At the vdW-DF2 level, H2S adsorbed on bare Nb(110) (coverage 0.81 per nm², intact) (remark: at best metastable, as a reacted form is lower in r2SCAN+rVV10) shows a shortest S(adsorbate)-Nb(surface) bond length of 2.65 Å.